DFT results

Calculations on a parallel-stacked CdCl2 (top)/ZrSe2 (bottom) bilayer in the AbC BcA configuration (sites lettered from the bottom, anions in capitals, strained to a common lattice) with r²SCAN+rVV10 (remark: not checked against measurements) yield an E_v(Γ) vs. top-surface vacuum level of -5.984 eV, a layer-projected weight of the valence band maximum (VBM) on layer 1 from the bottom of 100 %, a layer-projected weight of the valence band maximum (VBM) on layer 2 from the bottom of 0.00 %, a conduction band minimum at M relative to the top vacuum level of -5.130 eV, a layer 1 contribution to the CBM (layers counted from the bottom) of 100 % and a layer 2 contribution to the CBM (layers counted from the bottom) of 0.00 %. Calculations on a bilayer of WSiGeN4 (N-Si-N-W-N-Ge-N from the bottom) on MoSi2N4 in AbBcBbA BaAcAaB stacking (sites lettered from the bottom, anions in capitals, strained to a common lattice) with optB86b-vdW (remark: not checked against measurements) yield an absolute VBM position (referenced to the vacuum above) of -5.792 eV and a CBM vs. vacuum (top surface) of -4.449 eV. With r²SCAN+rVV10, we obtain for a parallel bilayer of GaSe-type AlSe on GaSe in AbbA CaaC stacking (sites lettered from the bottom, anions in capitals, strained to a common lattice) (remark: not checked against measurements) a valence band edge E_v relative to the upper vacuum level (at fractional position 0.18 along the line from Γ to K) of -5.753 eV, a layer-projected weight of the valence band maximum (VBM) on layer 1 from the bottom of 60 %, a layer-projected weight of the valence band maximum (VBM) on layer 2 from the bottom of 40 %, a conduction band minimum at M relative to the top vacuum level of -3.850 eV, a layer 1 contribution to the CBM (layers counted from the bottom) of 21 % and a layer 2 contribution to the CBM (layers counted from the bottom) of 79 %. With HSE06 on r²SCAN+rVV10 geometries, we obtain for monolayer CuYP2S6 in the CuInP2S6 structure (relaxed from a polar start, dipole pointing up) (remark: not checked against measurements; another form is lower than the polar one) an E_v(Γ) vs. top-surface vacuum level of -6.827 eV and an energy of the conduction band bottom at K with the top-side vacuum level set to zero of -3.670 eV. With rev-vdW-DF2, we obtain for a bilayer of MoSiGeN4 (N-Ge-N-Mo-N-Si-N from the bottom) on MoSiGeN4 (N-Si-N-Mo-N-Ge-N from the bottom) in AbBcBbA BaAcAaB stacking (sites lettered from the bottom, anions in capitals) (remark: not checked against measurements) an absolute VBM position (referenced to the vacuum above) of -5.287 eV and a CBM vs. vacuum (top surface) of -4.061 eV. With r²SCAN+rVV10, we obtain for a bilayer of HfSSe (Se-Hf-S from the bottom) on GaSe in AbbA CbA stacking (sites lettered from the bottom, anions in capitals, strained to a common lattice) (remark: not checked against measurements) a valence band edge E_v relative to the upper vacuum level (at fractional position 0.17 along the line from Γ to K) of -5.935 eV, a layer-projected weight of the valence band maximum (VBM) on layer 1 from the bottom of 85 %, a layer-projected weight of the valence band maximum (VBM) on layer 2 from the bottom of 15 %, a conduction band minimum at M relative to the top vacuum level of -4.942 eV, a layer 1 contribution to the CBM (layers counted from the bottom) of 1 % and a layer 2 contribution to the CBM (layers counted from the bottom) of 99 %. Calculations on monolayer boron phosphide on a polar monolayer of CuInP2Se6 (2×2 on 1×1 cells, the polar layer strained to fit, the polar layer's dipole towards boron phosphide, which lies on its side with the Cu) with rev-vdW-DF2 (remark: not checked against measurements) yield an absolute VBM position (referenced to the vacuum above) of -5.321 eV and a CBM vs. vacuum (top surface) of -4.509 eV. With optB86b-vdW, we obtain for a bilayer of PtSSe (Se-Pt-S from the bottom) on PtSe2 in AbC AbC stacking (sites lettered from the bottom, anions in capitals, strained to a common lattice) (remark: not checked against measurements) an absolute VBM position (referenced to the vacuum above) of -5.888 eV and a CBM vs. vacuum (top surface) of -5.350 eV. With optB86b-vdW, we obtain for 4-layer GaS with stacking sequence AbbA-BccB-CaaC-BccB (sites lettered from the bottom, anions in capitals) (remark: not checked against measurements) an absolute VBM position (referenced to the vacuum above) of -5.883 eV and a CBM vs. vacuum (top surface) of -4.091 eV. Calculations on single-layer ZrS2 stacked on polar single-layer Al2Se3 with the α-In2Se3 structure (1×1 on 1×1 cells, the polar layer strained to fit, the polar layer's dipole away from ZrS2, which lies on its sixfold side) with rev-vdW-DF2 (remark: not checked against measurements) yield an absolute VBM position (referenced to the vacuum above) of -6.455 eV and a CBM vs. vacuum (top surface) of -5.517 eV. Calculations on bilayer PbBr2 of CdI2 type with parallel layers in AbC/AbC stacking (sites lettered from the bottom, anions in capitals) with r²SCAN+rVV10 (remark: not checked against measurements) yield an energy of the valence band top at K measured from the vacuum level above of -7.166 eV, a layer-projected weight of the valence band maximum (VBM) on layer 1 from the bottom of 50 %, a layer-projected weight of the valence band maximum (VBM) on layer 2 from the bottom of 50 %, an energy of the conduction band bottom at the zone centre with the top-side vacuum level set to zero of -4.136 eV, a layer 1 contribution to the CBM (layers counted from the bottom) of 50 % and a layer 2 contribution to the CBM (layers counted from the bottom) of 50 %. With HSE06 on r²SCAN+rVV10 geometries, we obtain for a bilayer of H-WSTe (S-W-Te from the bottom) on H-WSTe (Te-W-S from the bottom) in AbA BaB stacking (sites lettered from the bottom, anions in capitals) (remark: not checked against measurements) an E_v(Γ) vs. top-surface vacuum level of -3.968 eV, a layer-projected weight of the valence band maximum (VBM) on layer 1 from the bottom of 50 %, a layer-projected weight of the valence band maximum (VBM) on layer 2 from the bottom of 50 %, a conduction-band minimum (CBM) located 0.56 of the way from Γ to K, measured from the upper-surface vacuum level of -2.930 eV, a layer 1 contribution to the CBM (layers counted from the bottom) of 50 % and a layer 2 contribution to the CBM (layers counted from the bottom) of 50 %. Calculations on monolayer CuInP2Se6 in the CuInP2S6 structure (at +4% biaxial strain, relaxed from a polar start, dipole pointing up) with GGA-PBEsol (remark: not checked against measurements) yield an absolute VBM position (referenced to the vacuum above) of -5.592 eV and a CBM vs. vacuum (top surface) of -4.863 eV. Calculations on a bilayer of PtSSe (Se-Pt-S from the bottom) on SnS2 in AbC BaC stacking (sites lettered from the bottom, anions in capitals, strained to a common lattice) with rev-vdW-DF2 with spin-orbit coupling (remark: not checked against measurements; rough, as the gap is nearly or fully closed) yield a valence band edge E_v relative to the upper vacuum level (at fractional position 0.41 along the line from Γ to K) of -6.439 eV, a layer-projected weight of the valence band maximum (VBM) on layer 1 from the bottom of 1 %, a layer-projected weight of the valence band maximum (VBM) on layer 2 from the bottom of 99 %, a conduction band minimum at M relative to the top vacuum level of -6.295 eV, a layer 1 contribution to the CBM (layers counted from the bottom) of 98 % and a layer 2 contribution to the CBM (layers counted from the bottom) of 2 %. Calculations on a bilayer of PtSSe (S-Pt-Se from the bottom) in AbC AbC stacking (sites lettered from the bottom, anions in capitals) with r²SCAN+rVV10 (remark: not checked against measurements) yield a valence band edge E_v relative to the upper vacuum level (at fractional position 0.23 along the line from Γ to K) of -5.092 eV, a layer-projected weight of the valence band maximum (VBM) on layer 1 from the bottom of 54 %, a layer-projected weight of the valence band maximum (VBM) on layer 2 from the bottom of 46 %, an energy of the conduction band bottom at K with the top-side vacuum level set to zero of -4.224 eV, a layer 1 contribution to the CBM (layers counted from the bottom) of 13 % and a layer 2 contribution to the CBM (layers counted from the bottom) of 87 %. With optB86b-vdW, we obtain for an antiparallel bilayer of WGe2N4 in AbBcBbA CbBaBbC stacking (sites lettered from the bottom, anions in capitals) (remark: not checked against measurements) an absolute VBM position (referenced to the vacuum above) of -5.429 eV and a CBM vs. vacuum (top surface) of -4.188 eV. Calculations on a bilayer of BiTeBr (Br-Bi-Te from the bottom) on BiTeBr (Te-Bi-Br from the bottom) in AbC BcA stacking (sites lettered from the bottom, anions in capitals) with DFT-LDA (remark: not checked against measurements) yield an absolute VBM position (referenced to the vacuum above) of -5.797 eV and a CBM vs. vacuum (top surface) of -4.356 eV. With HSE06 on r²SCAN+rVV10 geometries, we obtain for a bilayer of PtSSe (Se-Pt-S from the bottom) on ZrS2 in AbC BcA stacking (sites lettered from the bottom, anions in capitals, strained to a common lattice) (remark: not checked against measurements) a valence band edge E_v relative to the upper vacuum level (at fractional position 0.41 along the line from Γ to K) of -6.966 eV, a layer-projected weight of the valence band maximum (VBM) on layer 1 from the bottom of 2 %, a layer-projected weight of the valence band maximum (VBM) on layer 2 from the bottom of 98 %, a conduction band minimum at M relative to the top vacuum level of -5.889 eV, a layer 1 contribution to the CBM (layers counted from the bottom) of 99 % and a layer 2 contribution to the CBM (layers counted from the bottom) of 1 %. Calculations on a SnSSe (Se-Sn-S from the bottom) on ZrS2 bilayer with the ZrS2 layer on AbC and the SnSSe layer on BcA sites (sites lettered from the bottom, anions in capitals, strained to a common lattice) with optB86b-vdW (remark: not checked against measurements) yield an absolute VBM position (referenced to the vacuum above) of -6.308 eV and a CBM vs. vacuum (top surface) of -5.825 eV. With rev-vdW-DF2, we obtain for a 180°-rotated stack of CdI2-type monolayer ZnBr2 on monolayer SnS2 with AbC AcB registry (sites lettered from the bottom, anions in capitals, strained to a common lattice) (remark: not checked against measurements) an absolute VBM position (referenced to the vacuum above) of -6.854 eV and a CBM vs. vacuum (top surface) of -5.343 eV. Calculations on a bilayer of GaSe-type GaInS2 (S-Ga-In-S from the bottom) on HfSe2 in AbC AbbA stacking (sites lettered from the bottom, anions in capitals, strained to a common lattice) with rev-vdW-DF2 (remark: not checked against measurements) yield an absolute VBM position (referenced to the vacuum above) of -6.018 eV and a CBM vs. vacuum (top surface) of -5.534 eV. Calculations on a bilayer of ZrSSe (Se-Zr-S from the bottom) on ZrSe2 in AbC BaC stacking (sites lettered from the bottom, anions in capitals, strained to a common lattice) with DFT-LDA (remark: not checked against measurements; rough, as the gap is nearly or fully closed) yield an absolute VBM position (referenced to the vacuum above) of -5.645 eV and a CBM vs. vacuum (top surface) of -5.509 eV. Calculations on single-layer α-In2Se3-structured In2SSe2 with atomic planes Se/In/S/In/Se from the bottom up (relaxed from a polar start, fourfold metal below and sixfold above) with r²SCAN+rVV10 (remark: not checked against measurements) yield an E_v(Γ) vs. top-surface vacuum level of -6.748 eV and an energy of the conduction band bottom at the zone centre with the top-side vacuum level set to zero of -5.466 eV. Calculations on a bilayer of GaSe-type GaInS2 (S-In-Ga-S from the bottom) on GaSe in AbbA BccB stacking (sites lettered from the bottom, anions in capitals, strained to a common lattice) with r²SCAN+rVV10 (remark: not checked against measurements) yield a valence band edge E_v relative to the upper vacuum level (at fractional position 0.17 along the line from Γ to K) of -5.634 eV, a layer-projected weight of the valence band maximum (VBM) on layer 1 from the bottom of 83 %, a layer-projected weight of the valence band maximum (VBM) on layer 2 from the bottom of 17 %, an energy of the conduction band bottom at the zone centre with the top-side vacuum level set to zero of -4.077 eV, a layer 1 contribution to the CBM (layers counted from the bottom) of 6 % and a layer 2 contribution to the CBM (layers counted from the bottom) of 94 %.